## ZrMoS4, 2D sheet, +3.6% equibiaxial in-plane strain
PBEsol results
ionization potential (IP): 6.3 eV

## aluminium nitride, 2D sheet
revPBE+D3 results
ionization potential (IP): 5.2 eV

## ordered In0.5Ga0.5Te, 2D sheet
PBEsol results
remark: doubtful
ionization potential (IP): 5.3 eV

## GaTeCl, 2D sheet
LDA results
ionization potential (IP): 6.5 eV

## indium monoiodide, 2D sheet
LDA results
ionization potential (IP): 4.9 eV

## AlBN2, 2D sheet
r²SCAN results
ionization potential (IP): 5.5 eV

## MoS2, sheet, on the lattice of MoSe2
HSE06 results
ionization potential (IP): 6.2 eV

## WTiMoS6, 2D sheet, uniaxially strained in-plane by +1%, normal to a shortest lattice vector, remaining dimensions unchanged
optB86b-vdW results
ionization potential (IP): 6.3 eV

## Sn2GeMgO4, 2D sheet
revPBE results
remark: doubtful
ionization potential (IP): 4.5 eV

## BiTeCl, sheet, +0.8% uniaxial strain along a shortest lattice vector
PBE+D3 results
remark: doubtful
ionization potential (IP): 6.0 eV

## cadmium dichloride, 2D sheet, +0.8% equibiaxial in-plane strain
PBE results
ionization potential (IP): 8.2 eV

## Hf2ZrTiS8, 2D sheet
PBE results
ionization potential (IP): 6.3 eV

## ScSbSeTe2, sheet, +2.4% biaxial strain in its plane
revTPSS results
remark: doubtful
ionization potential (IP): 5.9 eV

## GeBi2Te4, sheet
PBE results
ionization potential (IP): 5.2 eV

## gallium monotelluride, 2D sheet, -2.4% equibiaxial in-plane strain
PBE results
ionization potential (IP): 5.2 eV

## In2BiSbSe3Te3, 2D sheet
r²SCAN results
remark: doubtful
ionization potential (IP): 5.9 eV

## WSe2, sheet
r²SCAN results
ionization potential (IP): 5.3 eV

## Sc3In2GaSe6Te3, 2D sheet
PBE results
remark: doubtful
ionization potential (IP): 5.3 eV

## antimony monophosphide, 2D sheet, +3% equibiaxial in-plane strain
PBE results
remark: doubtful
ionization potential (IP): 4.5 eV

## ordered InSe0.75S0.25, 2D sheet, +0.8% equibiaxial in-plane strain
PBEsol results
remark: doubtful
ionization potential (IP): 5.9 eV

## ordered Sn0.5Ge0.5S2, 2D sheet
MS2 results
ionization potential (IP): 6.8 eV

## MoSTe, sheet, +3% biaxial strain in its plane
SCAN results
remark: doubtful
ionization potential (IP): 4.4 eV

## SnGeBi4Te8, sheet
PBE results
remark: doubtful
ionization potential (IP): 5.2 eV

## Sn2SbPCl2, 2D sheet, lattice parameters set to Sn2AsPCl2 values
PBEsol+D3(BJ) results
remark: doubtful
ionization potential (IP): 4.8 eV

## ordered InTe0.5Se0.5, 2D sheet, -3% equibiaxial in-plane strain
PBEsol results
remark: doubtful
ionization potential (IP): 5.2 eV

## CoNiBr4, 2D sheet
r²SCAN results
ionization potential (IP): 6.8 eV

## Sn2Pb2S3Te, sheet
SCAN results
remark: doubtful
ionization potential (IP): 3.1 eV

## MgP2SnS6, 2D sheet, +0.8% equibiaxial in-plane strain
HSE06@PBE results
ionization potential (IP): 6.2 eV

## GeSe, sheet
PBE results
ionization potential (IP): 4.5 eV

## diantimony triselenide, 2D sheet
PBEsol+D3 results
ionization potential (IP): 5.1 eV

## ZrPI, 2D sheet, +2% equibiaxial in-plane strain
r²SCAN results
remark: doubtful
ionization potential (IP): 6.8 eV

## GST-124, 2D sheet
PBE results
remark: doubtful
ionization potential (IP): 4.6 eV